When ordered AlTe0.5Se0.25S0.25 [P3m1] (under biaxial strain of +1.5% in the (0001) plane) is calculated with PBE+D3(BJ), the a-axis lattice constant is 3.914 Å, the unit cell dimension c is 16.38 Å, the ρ_calc is 3.625 g cm⁻³, the average nearest-neighbor distance is 2.530 Å, the minimum distance from Se to its nearest neighbors is 2.508 Å and the maximum distance from Se to its first-shell neighbors is 2.508 Å.